Simulation summary

| compound | symmetry | case | theory | remark | result |
|---|---|---|---|---|---|
| AgAuTeSe3 | P21/m | vacancy on the Au sublattice | r²SCAN+rVV10 with HSE06 band edges | further charges may be stable | (1−/1+) thermodynamic transition level above the valence band edge 0.15 eV; (1−/1+) thermodynamic transition level below the conduction band edge 0.07 eV |
| TlRe3Se4Cl2 | P-1 | Cl-site O, 2i position, fractional coordinates 0.08, 0.92, 0.24 | DFT-HSE06 | - | (1−/0) thermodynamic transition level above the valence band edge 0.51 eV; (1−/0) thermodynamic transition level below the conduction band edge 1.68 eV |
| 2H-molybdenum diselenide | P63/mmc | Mo-site W, in the growth regime where the defect forms most readily | r²SCAN+rVV10 with HSE06 band edges | further charges may be stable; The perfect crystal gains by a distortion that a defect or a carrier set off in another calculation, so it is probably unstable at 0 K, and these numbers are for the undistorted form | formation energy (EF = Eg/2) 0.05 eV |
| CaxCe1−xRh2 (x = 0.5) | Fd-3m | random alloy | DFT-r2SCAN | - | volume per atom 17.7 Å³/atom |
| MnNi2Al3 | P4/mmm | (0 0 1) surface plane, Al-terminated, with Ni, Al and Ni beneath | DFT-r2SCAN | - | workfunction 4.09 eV |
| Mg3RhPd2 | P4/mmm | (001) surface, ending in Mg over Rh | DFT-r2SCAN | - | workfunction 2.95 eV |
| Pr3RuO7 | Amm2 | (1 0 0) surface plane, terminated by 2 O, with PrRu beneath, from the bulk band edges | DFT-r2SCAN | 4f levels left out | IP 5.42 eV |
| Cr2Te3 (chromium(III) telluride) | P-31c | (10-11) surface plane, Te-terminated, with Cr beneath | DFT-r2SCAN | - | mean E_surf 0.64 J/m²; average isotropic surface stress (positive = tensile) 0.2 N/m |
| C18H18Br2N2 | P21/c | N-site O | r²SCAN+rVV10 with HSE06 band edges | - | number of unpaired electrons (q = +1) 0.00; number of unpaired electrons (q = 0) 1; number of unpaired electrons (q = -1) 0.00 |
| Ga4Sb3As | P-43m | vacancy on the As sublattice | r²SCAN+rVV10 with HSE06 band edges | further charges may be stable | zero-phonon energy for hole capture at a centre of charge 0 0.29 eV; reorganisation energy λ for hole capture by a centre of charge 0 0.46 eV; mean phonon energy Eph for capture of a hole by the 0 charge state 8 meV; lower-bound estimate of the Huang–Rhys parameter S for hole trapping in charge state 0 56.6; classical energy barrier for hole capture by multiphonon emission at charge 0 0.02 eV |
| Mg3HgS4 | P-43m | Li on Mg's site | r²SCAN with HSE06 band edges | further charges may be stable | (1−/1+) thermodynamic transition level above the valence band edge 0.88 eV; (1−/1+) thermodynamic transition level below the conduction band edge 2.10 eV |
| wolframite-type NiMoO4 | P2/c | (001) surface, ending in O over O | r²SCAN+U | - | surface energy 1.03 J/m² |